Compound; Symmetry; System; Theory; Result
copper (Cu); Fm-3m; ordered alloy with tellurium at a site fraction x = 1/16 on the copper sublattice, neutral Cu15Te cell of symmetry Im-3m, in tension along [110], other stresses relaxed; DFT (r2SCAN); "true stress at 1% tensile strain 1.04 GPa; true stress at 2.5% tensile strain 2.33 GPa; true stress at 5% tensile strain 3.39 GPa; true stress at 6.2% tensile strain 3.57 GPa; true stress at 7.5% tensile strain 3.65 GPa; true stress at 8.8% tensile strain 3.64 GPa"
germanium (Ge); P6_3/mmc; hexagonal-diamond structure, in tension along [0001], other stresses relaxed; DFT (r2SCAN); "true stress at 1% tensile strain 1.70 GPa; true stress at 2.5% tensile strain 4.00 GPa; true stress at 5% tensile strain 7.37 GPa; true stress at 7.5% tensile strain 10.2 GPa; true stress at 10% tensile strain 12.3 GPa; true stress at 12.5% tensile strain 13.8 GPa"
RuSi; Pm-3m; under a constant hydrostatic pressure of 4 GPa, in tension along [100], other stresses relaxed, stress and strain counted from the hydrostatic state; DFT (r2SCAN); "true stress at 1% tensile strain 4.85 GPa; true stress at 2.5% tensile strain 11.5 GPa; true stress at 5% tensile strain 21.4 GPa; true stress at 7.5% tensile strain 27.7 GPa"